Fe(N2H4)(PO4) (Pccn); DFT-r2SCAN; mean Bader atomic volume of iron 7.9 Å3; mean Bader atomic volume of phosphorus 2.8 Å3; mean Bader atomic volume of oxygen 15.0 Å3; mean Bader atomic volume of nitrogen 11.6 Å3; mean Bader atomic volume of hydrogen 2.9 Å3
RaTeF (C2/m); r²SCAN+rVV10; mean Bader atomic volume of radium 29.5 Å3; mean Bader atomic volume of tellurium 43.9 Å3; mean Bader atomic volume of fluorine 15.2 Å3
Y2RuGaC (P4/mmm); DFT-r2SCAN; mean Bader atomic volume of yttrium 15.4 Å3; mean Bader atomic volume of ruthenium 23.2 Å3; mean Bader atomic volume of gallium 28.2 Å3; mean Bader atomic volume of carbon 12.6 Å3
BaNi2Ge2 (Cmcm); DFT-r2SCAN; mean Bader atomic volume of barium 27.4 Å3; mean Bader atomic volume of nickel 15.2 Å3; mean Bader atomic volume of germanium 22.5 Å3
Cu5(SeO3)4Cl2 (P21/c); r²SCAN+U; mean Bader atomic volume of copper 10.9 Å3; mean Bader atomic volume of selenium 15.6 Å3; mean Bader atomic volume of chlorine 30.4 Å3; mean Bader atomic volume of oxygen 13.9 Å3
MgNiMoO(PO4)2 (Pnma); r²SCAN+U; mean Bader atomic volume of magnesium 5.9 Å3; mean Bader atomic volume of nickel 9.0 Å3; mean Bader atomic volume of molybdenum 11.1 Å3; mean Bader atomic volume of phosphorus 2.7 Å3; mean Bader atomic volume of oxygen 15.0 Å3
BaPdCuP2 (I-4m2); DFT-r2SCAN; mean Bader atomic volume of barium 22.5 Å3; mean Bader atomic volume of palladium 18.1 Å3; mean Bader atomic volume of copper 13.4 Å3; mean Bader atomic volume of phosphorus 19.4 Å3
Mn4Cr3Se8 (R-3m); DFT-r2SCAN; mean Bader atomic volume of manganese 13.9 Å3; mean Bader atomic volume of chromium 11.3 Å3; mean Bader atomic volume of selenium 28.6 Å3
LaYSc2 (Fm-3m); DFT-r2SCAN; mean Bader atomic volume of lanthanum 32.2 Å3; mean Bader atomic volume of yttrium 24.5 Å3; mean Bader atomic volume of scandium 31.4 Å3
Nb2AlB6 (P6/mmm); DFT-r2SCAN; mean Bader atomic volume of niobium 11.5 Å3; mean Bader atomic volume of aluminum 4.0 Å3; mean Bader atomic volume of boron 8.9 Å3
La2Mn2Ni15 (R-3m); DFT-r2SCAN; mean Bader atomic volume of lanthanum 19.2 Å3; mean Bader atomic volume of manganese 11.1 Å3; mean Bader atomic volume of nickel 12.5 Å3
Ag2(HF)2(HF2)F2 (C2/c); DFT-r2SCAN; mean Bader atomic volume of silver 18.5 Å3; mean Bader atomic volume of hydrogen 0.9 Å3; mean Bader atomic volume of fluorine 16.6 Å3
PtO2(O2) (C2/m); r²SCAN+rVV10; mean Bader atomic volume of platinum 13.7 Å3; mean Bader atomic volume of oxygen 13.0 Å3
C6H5FN2O4 (Pc); r²SCAN+rVV10; mean Bader atomic volume of carbon 6.7 Å3; mean Bader atomic volume of hydrogen 4.1 Å3; mean Bader atomic volume of oxygen 17.4 Å3; mean Bader atomic volume of nitrogen 11.9 Å3; mean Bader atomic volume of fluorine 15.6 Å3
K2Li2TiS4 (P42/mcm); DFT-r2SCAN; mean Bader atomic volume of potassium 22.9 Å3; mean Bader atomic volume of lithium 3.5 Å3; mean Bader atomic volume of titanium 9.9 Å3; mean Bader atomic volume of sulfur 38.6 Å3
Ag2Cr3NbS8 (P2221); DFT-r2SCAN; mean Bader atomic volume of silver 20.8 Å3; mean Bader atomic volume of chromium 10.0 Å3; mean Bader atomic volume of niobium 12.1 Å3; mean Bader atomic volume of sulfur 23.3 Å3